| compound | system | functional | remark | result |
|---|---|---|---|---|
| the reaction MoOCl4* → MoOCl3* + Cl* on Si-terminated tetragonal MoSi2(112) precovered with 6.5 CH3 per nm² | 1.24 nm² cell | optB88-vdW//rev-vdW-DF2 | the same calculation in rev-vdW-DF2 missed its lab check on clean surfaces' barriers; the layer has a lower arrangement that the search missed; the barrier may be too high, as the path starts above the reactants' lowest state; the surface itself rearranges; the layer rearranges into a higher form than its reference, and a lower one may exist; may include a further rebuilding of the surface | energy of the transition state less that on the clean surface, both relative to the gas 1.72 eV |
| NH2NH adsorbed on the Mo(110) surface precovered with 1.7 × 10^14 C6H6/cm² | surface cell area 1.75 nm² | rev-vdW-DF2 | this method missed its lab check on clean surfaces | formation energy (against NH3(g) and H2(g)) -0.09 eV |
| gas-phase reaction Hf(CH3O)3(NH2) + NH3 → Hf(CH3O)2(NH2)2 + CH3OH | - | transition-state theory with Eckart tunneling on PW6B95-D3(BJ)//ωB97X-D3(BJ) | the same calculation in ωB97M-V missed its lab check on rates | log10 of the rate constant in cm³ molecule⁻¹ s⁻¹ (100 °C, high-pressure limit) -19.8; log10 of the rate constant in cm³ molecule⁻¹ s⁻¹ (200 °C, high-pressure limit) -18.5; log10 of the rate constant in cm³ molecule⁻¹ s⁻¹ (300 °C, high-pressure limit) -17.6; log10 of the rate constant in cm³ molecule⁻¹ s⁻¹ (400 °C, high-pressure limit) -17.0 |
| gaseous CoCl(CO)2 | name: dicarbonylchlorocobalt | binary-encounter-Bethe (BEB) theory on G0W0 levels//ωB97X-D3(BJ) | not checked against measurements | peak total electron-impact ionization cross section 12.8 Å²; electron energy at the peak of the ionization cross section 94 eV |